formula  space group  functional  distance to the next valence band [eV]
Rb2ZrIBr5  No. 107  r²SCAN+rVV10  0.00
Na2CdZn2O4  C2/m  r2SCAN  0.26
Te2Br  Pnma  r²SCAN+rVV10  0.00
C13H15NO4Zn  No. 2  r²SCAN+rVV10  0.24